First-principles data

- CdSnSbP [I212121]: r2SCAN+rVV10 elastic shear modulus 24 GPa, Young's modulus 62 GPa
- PbTi2O6 [C2/m]: B3LYP mean atomic volume 12 Å³/atom
- hydroxylborite (Mg3(BO3)(OH)3): r2SCAN meta-GGA magnetization M 0.0 μB/atom
- ZrSi2O6 [C2/c], Fe_i center: the study of a defect (r2SCAN, against HSE06's band edges) mid-gap defect formation energy in the most favourable chemical-potential limit 1.15 eV, ΔE_f of the interstitial (E_F at mid-gap, μ of the pure element) 1.15 eV
- Pr2Al2Ge [Cmcm]: r2SCAN meta-GGA ρ_calc 5.47 g/cm3, E_hull (compound itself excluded from the hull) 1 meV per atom, DOS(E_F) 0.38 per eV per atom
- Mn3GaVSe8 [R3m]: r2SCAN meta-GGA noncollinear (NCL) energy gain ΔE vs. the lowest collinear (CL) state 0.0 meV per magnetic atom, energy lowering due to spin noncollinearity with the structure frozen 0.0 meV per magnetic atom, noncoplanar energy gain ΔE vs. the lowest collinear or coplanar spin arrangement 0.0 meV per magnetic atom, energy lowering from the trial's own spin structure to the most stable one found, whether collinear or non-collinear 40.6 meV per magnetic atom, net moment per magnetic atom from an unconstrained noncollinear calculation 3.25 μ_B, magnetization allowing for noncollinear spins 0.52 T
- Sb2OSe2 [P4/nmm]: r2SCAN+D4 formation energy -0.6 eV per atom
- V3W3B8(111) slab [Pmm2]: r2SCAN meta-GGA γ_surf 2.6 J/m²